First-principles data

pristine W(110), reaction MoCp2H2 → MoH(C5H5)2* + H* (MoCp2H2 = bis(cyclopentadienyl)dihydridomolybdenum) at a full inhibitor layer of butanethiol (bound by BuSH → C4H9S* + ½ H2; 6.1 per nm²), supercell area of 1.48 nm² by optB88-vdW//r2SCAN+rVV10 (remark: not checked against measurements; from a constrained structure, not a true saddle; other bonds change too; the inhibitors move aside, over an unknown barrier) → TS energy relative to separated reactants 7.43 eV, Ea from the adsorbed state 7.93 eV, change in transition-state energy due to the inhibitor (inhibited − uninhibited, most favorable site on each) 11.69 eV
pristine Ru(0001), reaction Cu(hfac)2 → C10HCuF12O4* + H* (by C-H scission; Cu(hfac)2 = bis(hexafluoroacetylacetonato)copper) at a full inhibitor layer of (dimethylamino)trimethylsilane (bound by SiMe3(NMe2) → SiC5H14N* + ½ H2; 1.9 per nm²), supercell area of 1.57 nm² by optB88-vdW//r2SCAN+rVV10 (remark: not checked against measurements; an unconfirmed saddle; the inhibitors move aside, over an unknown barrier) → TS energy relative to separated reactants -0.54 eV, change in transition-state energy due to the inhibitor (inhibited − uninhibited, most favorable site on each) 2.55 eV
(0001)-oriented hexagonal La₂O₃ with a hydroxyl-terminated surface carrying 10.0 OH sites per nm², reaction Ru(tmm)(CO)3 → Ru(tmm)(CO)2* + CO (Ru(tmm)(CO)3 = tricarbonyl(trimethylenemethane)ruthenium), supercell area of 1.20 nm² by r2SCAN+rVV10 (remark: this method missed its lab check on barriers; a lower path may exist; other bonds change too; the slab has a lower form; the surface has many forms, and lower ones may exist) → TS energy relative to separated reactants 0.80 eV
amorphous MoO₃ slab with a surface OH density of 4.1 per nm², modeling the native oxide on molybdenum, reaction [C4H12NSi]* + Ru(tmm)(CO)3 → [C4H12NSi]Ru(tmm)(CO)2* + CO (Ru(tmm)(CO)3 = tricarbonyl(trimethylenemethane)ruthenium) at a full inhibitor layer of bis(dimethylamino)dimethylsilane (bound by SiMe2(NMe2)2 + H* → SiC4H12N* + C2H7N; 2.0 per nm²), supercell area of 1.46 nm² by optB88-vdW//r2SCAN+rVV10 (remark: not checked against measurements; an unconfirmed saddle; one patch of a glass that a learned potential made) → TS energy relative to separated reactants 0.99 eV, Ea from the adsorbed state 1.75 eV
pristine TiN(100), reaction [C6H6N]* + ZrCl4 → Cl* + [C6H6N]ZrCl3 at a full inhibitor layer of aniline (bound by aniline → C6H6N* + ½ H2; 4.5 per nm²), supercell area of 1.78 nm² by rev-vdW-DF2//r2SCAN+rVV10 (remark: not checked against measurements; from a constrained structure, not a true saddle; the constraint may raise the top) → TS energy relative to separated reactants 1.32 eV, Ea from the adsorbed state 1.60 eV
amorphous HfO2 with 6.7 OH per nm², reaction O-H* + Hf(NMe2)4 → O-Hf(NMe2)3* + HNMe2 (Hf(NMe2)4 = tetrakis(dimethylamido)hafnium) at a full inhibitor layer of (3-aminopropyl)triethoxysilane (bound by APTES + H* → SiC7H18NO2* + C2H6O; 1.7 per nm²), less one molecule per cell,, 1.19 nm² cell by optB88-vdW//r2SCAN+rVV10 (remark: not checked against measurements; one patch of a glass that a learned potential made; the reference layer relaxed to a lower form) → TS energy relative to separated reactants -1.30 eV, Ea from the adsorbed state 0.33 eV, change in transition-state energy due to the inhibitor (inhibited − uninhibited, most favorable site on each) 0.72 eV, reaction energy from the separated reactants to the adsorbed products -2.22 eV, net reaction energy with reactants and products at infinite separation -1.61 eV
hydroxylated m-ZrO₂(1̄11) with 4.5 × 10¹⁴ bridging OH/cm², reaction O-H* + Zr(NMe2)4 → O-Zr(NMe2)3* + HNMe2 (Zr(NMe2)4 = tetrakis(dimethylamido)zirconium) at a full inhibitor layer of butanethiol (bound by BuSH + OH* → C4H9S* + H2O; 3.0 per nm²), supercell area of 1.33 nm² by r2SCAN+rVV10 (remark: not checked against measurements; an unconfirmed saddle; other bonds change too; the true top may be higher) → TS energy relative to separated reactants -1.11 eV, change in transition-state energy due to the inhibitor (inhibited − uninhibited, most favorable site on each) 1.47 eV
pristine Cu(111), reaction HfCl4 → HfCl3* + Cl* at a full inhibitor layer of pinacolborane (bound by HBpin → BC6H12O2* + ½ H2; 2.7 per nm²), less one molecule per cell,, supercell area of 1.48 nm² by optB88-vdW//r2SCAN+rVV10 (remark: not checked against measurements; an unconfirmed saddle; the inhibitors move aside, over an unknown barrier) → TS energy relative to separated reactants -1.08 eV, Ea from the adsorbed state 0.23 eV, change in transition-state energy due to the inhibitor (inhibited − uninhibited, most favorable site on each) -0.38 eV